## CuInTe2 in Pmn2_1
r2SCAN+rVV10 results
mean Cu on-site force constant: 66 N/m
mean In on-site force constant: 107 N/m
mean Te on-site force constant: 115 N/m